DFT results

ωB97X-D3(BJ) predicts that gaseous Al(NH2)2⁻ (singlet, anion of: diamidoaluminium) has a q_Hirshfeld(Al) of -0.26 e and a Hirshfeld q(NH2) per ligand of -0.37 e.

RPBE on rescaled r²SCAN geometries gives an isolated [110] wire in vacuum, 1.02 nm in diameter, of Cu (space group Fm-3m) (18-atom repeat unit) (remark: not checked against measurements) an energy ΔE above the bulk crystalline phase (T = 0 K) of 0.372 eV per atom and a surface excess energy based on nominal area at 0 K of 1.26 J m-2.

LAK on r²SCAN geometries gives an In atom (bonded to 5 O; 3.00 Å from the defect) at an O vacancy holding one H (charge -1; as H on metal; the missing O was bonded to 2 Ga and 1 Zn; nearest metals Zn at 1.5 Å, Ga at 1.7 Å, Ga at 2.1 Å, In at 3.3 Å and In at 3.8 Å) in a-InGaZnO4 at a low density of 5.24 g/cm³ (remark: such values missed their lab check, which had only other elements; a learned potential made the glass; metals trap two of the electrons, and in HSE06 such forms are almost never as stable as charge +1; the sign means little, as η is near 1) a ¹¹⁵In NQCC (C_Q) of -240 MHz.

ωB97X-D3(BJ) gives gaseous SnH2(thf)⁺ (doublet, in loosely held pieces, cation of: dihydrido(tetrahydrofuran)tin) a q_Hirshfeld(Sn) of 0.51 e and an integrated spin density on the Sn atom (Hirshfeld partitioning) of 0.91.

r²SCAN+rVV10 on rescaled rev-vdW-DF2 geometries predicts that subsurface interstitial C under the Rh(100) surface (1.7 C atoms/nm², most stable site up to 2.15 Å deep) (remark: the same calculation in rev-vdW-DF2 missed its lab check on pure metals) has a C incorporation energy referenced to gaseous CH4 minus 2 H2 (negative means exothermic) of 2.16 eV and a ΔE relative to on-surface C of 1.50 eV.

optB88-vdW//rev-vdW-DF2 predicts that the step in which adsorbed C2H4 and adsorbed O react to give adsorbed CH2CH and adsorbed OH on Pt(111) (remark: the same calculation in rev-vdW-DF2 missed its lab check) has an activation energy relative to the separately adsorbed reactants of 1.48 eV.

r²SCAN ΔSCF predicts that an O atom (neighbours Zn at 1.94 Å (which has 3 O), Zn at 2.03 Å (4 O), Zn at 2.04 Å (4 O), In at 2.10 Å (5 O); 1.7 Å from the defect) at an O vacancy (charge +2; the missing O was bonded to 1 In and 3 Zn; nearest metals Zn at 2.0 Å, Zn at 2.2 Å, Zn at 2.5 Å, In at 2.6 Å and Zn at 3.4 Å) in indium zinc oxide (amorphous, 1 In per 1 Zn) (remark: not checked against measurements; a learned potential made the glass; without the cell's charged background, about 0.2 eV higher per unit of positive charge) has an O 1s core-level binding energy shift relative to the O average in the defect-free film of 1.23 eV.

PBE0-D3(BJ)//ωB97X-D3(BJ) predicts that the gas-phase dissociative electron attachment e⁻ + C2F5Cl → C2F5⁻ + Cl (parent molecule: chloropentafluoroethane) (remark: not checked against measurements) has an E_th (thermochemical, 0 K) of 1.89 eV.

HSE gives substitutional Si on the Zr site (Si_Zr) in ordered Hf0.5Zr0.5O2 (space group P2_1) (chemically ordered alloy) (remark: a charge may not be stable; the host's gap may be too narrow) a (0/-1) charge transition level above the VBM of 4.95 eV, a (0/-1) charge transition level below the CBM of 0.80 eV, a (-1/-2) charge transition level above the VBM of 4.96 eV and a (-1/-2) charge transition level below the CBM of 0.79 eV.

optB86b-vdW on r²SCAN geometries gives substitutional Ru on the Nb site (Ru_Nb) in NbC (space group Fm-3m) (remark: not checked against measurements) a solution energy of Ru relative to bulk Ru and bulk Nb of 3.22 eV.

r²SCAN+rVV10 gives Zn-doped wurtzite Al0.67Sc0.33N with 12.5% cation substitution and compensating N vacancies on 4.17% of N sites (fully relaxed, single Al26Sc16Zn6N46 SQS, single domain) (remark: not checked against measurements) a piezoelectric tensor component e33 of 2.50 C m⁻², a piezoelectric tensor component e31 of -0.60 C m⁻², a piezoelectric tensor component e15 of -0.24 C m⁻² and a piezoelectric stress constant e31,f of a clamped thin film of -2.24 C m⁻².

r²SCAN+rVV10 predicts that the reaction Zn* + Cl* + HNMe2(g) → Zn(NMe2)* + HCl(g) at a top Zn atom (originally bonded to 4 Cl) on δ-ZnCl2(100) surface (in-plane supercell area: 1.82 nm2) (remark: not checked against measurements) has an energy change on ligand uptake of 0.66 eV.

GGA-PBEsol gives wurtzite GaN with Y on 33.3% of the cation sites (stress-free, one quasi-random Ga32Y16N48 cell) (remark: the same calculation in HSE06 missed its lab check) a theoretical energy band gap (counting any defect levels) of 1.85 eV.

RPBE//rev-vdW-DF2 gives SiCl3OC(CH3)(CHC(CH3)(O)) surface species on Si-terminated CoSi2(111) (remark: the same calculation in rev-vdW-DF2 missed its lab check; a lower, chelated state may have been missed) a ΔE_ads (negative for stable adsorption) of 0.54 eV and a ΔE_form against gas-phase CH4, H2O, SiH4, HCl and H2 of 4.59 eV.

LAK gives F on O's site in a stack of orthorhombic Hf0.5Zr0.5O2 between W(001) electrodes (9.0 Å from the electrode's outer plane at interface 2, in the orthorhombic Hf0.5Zr0.5O2, at a site bonded to 1 Hf + 2 Zr, 7.5×10¹³ per cm²) (remark: one site in one model) a defect charge state q at the Fermi level of the electrode of 1 e, a defect-to-electrode electron transfer (Bader charge analysis) of 0.25 and a Q_Bader(F) of -0.82 e.

ωB97M-V/SMD//B3LYP-D4 predicts that the second intermediate in the aqueous cleavage of the In-O bond of [In(OH)3-OSi(OH)3]⁻ (a cluster model of a silicate of In) by HCl (3 further explicit waters, etchant at 1 mol/L, its parts already together, a path on which the metal first binds the new group; at this point: with the bond whole and a new group other than water on the metal) has a Wiberg index of the scissile In–O bond to the leaving group of 0.20, an intrinsic atomic orbital (IAO) charge on the In center of 1.45 e, an IAO charge on the leaving O of -0.89 e and an In-Cl WBO (newly formed bond) of 0.62.

a mean-field microkinetic model on rev-vdW-DF2 (worse than guessing on published processes) gives plasma-free thermal ALD of IrAl with Ir(acac)(CO)2, AlI3 and H2 dosed in that order onto the (110) face of IrAl terminated by both aluminum and iridium (doses: 10 Pa for 2 s then 100 Pa for 10 s then 100 Pa for 10 s, with 5 s purges, acac: acetylacetonate) (remark: this model missed its lab check; growth from the precursor alone may be false; the model has no sink for the precursor's carbon, so any that stays limits growth; the precursor may go on decomposing, so the real window may end far lower; the film may be impure; by-products leave only because the model's crowding weakens their binding) a lowest deposition temperature within the ALD window, scanned from 50 to 400 °C of 225 °C.

PBE0-D3(BJ)/SMD//B3LYP-D4 predicts that Sn-N bond breaking at the oxidized surface of tin nitride (modeled by the cluster Sn(OH)3-NHSn(OH)3) by an aqueous F⁻ etchant (explicit solvation by 3 further H2O, 1 mol dm⁻³ etchant, mechanism in which the metal first coordinates the new ligand) (remark: this method missed its lab check; the metal has fewer neighbors than in many solids, so may react far more easily than its film; the metal may hold too few waters; ωB97M-V's barriers on metals are below measured ones; forms with a further bridge, which can be much lower, were left out) has an activation free energy at 25 °C (largest rise from the reactants or any earlier minimum) of 66.3 kJ/mol and a log₁₀(k_TST/s⁻¹) per bond (25 °C, [etchant] = 1 M) of 1.2.

B3LYP-D4/C-PCM predicts that the intermediate in the aqueous cleavage of the Si-N bond of Si(NHSiH3)2(NH2)-NH2 (a cluster model of silicon nitride) by water (3 further explicit waters, in pure water, associative path; at this point: adduct) has a length of the Si–N bond to the leaving group of 2.113 Å, an internuclear separation R(Si–O) of the new bond of 1.728 Å and a new bond–leaving group bond angle of 179 degrees.

ωB97M-V//ωB97X-D3(BJ) gives the gas-phase reaction Al(CH3CH(CH3)O)(CH3)2 + Si(OCH3)(OSiH3)3 → Al(OSi(OSiH3)3)(CH3CH(CH3)O)(CH3) + C2H6 (second reactant: a molecular model of a methoxy group; surface modeled: silica) (remark: not checked against measurements) a H(TS) − H(separated reactants) at 298 K on the singlet (S = 0) surface of 146.2 kJ/mol.

r²SCAN ΔSCF on HSE06 geometries predicts that the mean line of the regular Si atoms inside the amorphous SiO2 on the channel's upper face in a stack of HfO2/SiO2:N/Si(001) (remark: one small model of the interface; the frozen core made Si's shifts 12% too large in test molecules; includes this model's interface dipole) has a Si 2p BE shift (reference: mean Si⁰ peak position inside the Si layer) of 3.75 eV.

r²SCAN predicts that the H2O/2OH defect from one additional water molecule in amorphous In-Ga-Zn-O (cation composition 3:1:1) (at a site beside a void where it rests at charge 0 as two hydroxyls, with O bonded to In at 2.18 Å, In at 2.25 Å, In at 2.27 Å, and O bonded to In at 2.20 Å, In at 2.21 Å) (remark: a learned potential made the glass; not checked against measurements, and a related check on crystals missed; one site in one model) has an E(2 OH) − E(intact molecule) of -0.31 eV.

r²SCAN gives substitutional Mn on the Hf site (Mn_Hf) in zircon-type HfSiO4 (ground-state configuration in each charge state) (remark: the supercell may bias an open shell's anisotropy; not checked against measurements) a lowest principal value of the elastic dipole tensor for q = -2, E_F = E_VBM (positive = expansive) of 7.0 eV, an intermediate principal component of the defect elastic dipole in charge state -2, Fermi energy at the valence-band maximum, positive for a defect that expands the host of 7.0 eV and a maximum principal elastic dipole, charge -2, E_F − E_VBM = 0 (positive for expansion) of 11.9 eV.

ωB97M-V/SMD//B3LYP-D4 gives the second intermediate in the aqueous cleavage of the Al-O bond of Al(OH)2(H2O)-OSi(OH)3 (a cluster model of a silicate of Al) by HF with H3O⁺ (3 further explicit waters, etchant at 1 mol/L, its parts already together, a path on which the metal first binds the new group; at this point: with the bond whole and a new group other than water on the metal) a Wiberg index of the scissile Al–O bond to the leaving group of 0.33, an intrinsic atomic orbital (IAO) charge on the Al center of 1.50 e, an IAO charge on the leaving O of -0.86 e and an Al-F WBO (newly formed bond) of 0.46.